First-principles data

DFT-PBEsol predicts that In-substituted rutile TiO$_2$ with interstitial lithium (8-f.u. supercell, 1 In_Ti, 1 Li_i) (lowest arrangement found, stress-free, space group P1, the ideal rutile cell's axes a ≤ b) (remark: not checked against measurements; functionals disagree on how polar it is; the cell is polar, so this may be a frozen ferroelectric's response; undoped rutile TiO2 comes out much too soft; includes local shifts around the defects) has a polarization estimated from nominal ionic charges of 9.2 μC/cm².
r2SCAN+rVV10 predicts that Sr-doped anatase TiO$_2$ with 1 Sr substituting for Ti and 1 oxygen vacancy per 16 formula units (lowest arrangement found, stress-free, space group Pm, the ideal anatase cell's axes a ≤ b) (remark: not checked against measurements; the cell is polar, so this may be a frozen ferroelectric's response; includes local shifts around the defects) has a polarization estimated from nominal ionic charges of 6.8 μC/cm².
DFT-PBEsol gives rutile TiO2 with 2 Ga for Ti and 1 O vacancy in 8 formula units (lowest arrangement found, (110) film at 0% biaxial strain, space group P1, the ideal rutile cell's axes a ≤ b) (remark: not checked against measurements; functionals disagree on whether it's polar; for one orientation of the dopants; the cell is polar, so this may be a frozen ferroelectric's response; undoped rutile TiO2 comes out much too soft; includes local shifts around the defects) a polarization estimated from nominal ionic charges of 12.9 μC/cm².
DFT (LDA) gives perovskite SrTiO$_3$ with 1 Sr replaced by La and 1 Ti by Al in a supercell of 4 formula units (lowest arrangement found, (111) film at -2% biaxial strain, space group P1, pseudocubic axes a ≤ b ≤ c) (remark: not checked against measurements; for one orientation of the dopants; the cell is polar, so this may be a frozen ferroelectric's response; omits the quantum motion that keeps real SrTiO3 non-polar; includes local shifts around the defects) a polarization estimated from nominal ionic charges of 1.5 μC/cm².
DFT-PBEsol gives SrTiO$_3$ (perovskite, 8 f.u. cell, 4 Ca in place of Sr) (one quasi-random cell, (111) film at 0% biaxial strain, space group P1, pseudocubic axes a ≤ b ≤ c) (remark: not checked against measurements; the perovskite cell's tilts and polarity may come from its cation order; the cell is polar, so this may be a frozen ferroelectric's response; omits the quantum motion that keeps real SrTiO3 non-polar; includes local shifts around the defects) a polarization estimated from nominal ionic charges of 27.9 μC/cm².
r2SCAN+rVV10 gives W-substituted anatase TiO$_2$ with 2 of the Ti atoms replaced and 1 removed in every 8 formula units (lowest arrangement found, stress-free, space group P2, the ideal anatase cell's axes a ≤ b) (remark: not checked against measurements; the cell is polar, so this may be a frozen ferroelectric's response; includes local shifts around the defects) a polarization estimated from nominal ionic charges of 5.1 μC/cm².
r2SCAN+rVV10 predicts that an anatase TiO$_2$ supercell of 8 formula units with 1 Y and 1 Sb substituting for Ti (lowest arrangement found, stress-free, space group P1, the ideal anatase cell's axes a ≤ b) (remark: not checked against measurements; functionals disagree on whether it's polar; the cell is polar, so this may be a frozen ferroelectric's response; includes local shifts around the defects) has a polarization estimated from nominal ionic charges of 6.6 μC/cm².
DFT-PBEsol gives Te-substituted anatase TiO$_2$ (3 Te on Ti sites per 8 formula units) (one quasi-random cell, stress-free, space group P1, the ideal anatase cell's axes a ≤ b) (remark: not checked against measurements; the anatase cell is partly reconstructed; the cell is polar, so this may be a frozen ferroelectric's response; includes local shifts around the defects) a polarization estimated from nominal ionic charges of 9.2 μC/cm².
DFT-PBEsol gives perovskite SrTiO3 with 1 Hf for Ti in 4 formula units ((001) film clamped to the lattice of SrRuO3, space group P1, pseudocubic axes a ≤ b) (remark: not checked against measurements; functionals give different space groups; for one orientation of the dopants; the cell is polar, so this may be a frozen ferroelectric's response; omits the quantum motion that keeps real SrTiO3 non-polar; includes local shifts around the defects) a polarization estimated from nominal ionic charges of 10.4 μC/cm².
DFT (LDA) gives Mg-substituted SrTiO$_3$ perovskite (1 Mg replacing Ti, 1 O vacancy, 4-f.u. cell) (lowest arrangement found, stress-free, space group Pm, pseudocubic axes a ≤ b ≤ c) (remark: not checked against measurements; the cell is polar, so this may be a frozen ferroelectric's response; omits the quantum motion that keeps real SrTiO3 non-polar; includes local shifts around the defects) a polarization estimated from nominal ionic charges of 9.5 μC/cm².
r2SCAN+rVV10 gives rutile TiO2 ((100) film clamped to the lattice of SnO2, space group Pnn2, the ideal rutile cell's axes) (remark: not checked against measurements; the cell is polar, so this may be a frozen ferroelectric's response; undoped rutile TiO2 comes out much too soft) a polarization estimated from nominal ionic charges of 53.7 μC/cm².
DFT-PBEsol gives anatase TiO2 with 1 Be for Ti and 1 O vacancy in 16 formula units (lowest arrangement found, stress-free, space group P1, the ideal anatase cell's axes a ≤ b) (remark: not checked against measurements; the cell is polar, so this may be a frozen ferroelectric's response; includes local shifts around the defects) a polarization estimated from nominal ionic charges of 6.6 μC/cm².